According to DFT-r2SCAN, LaPtAlO6 in P312 (-3% biaxial strain in the (10-10) plane) has a V/N of 13 A^3/atom.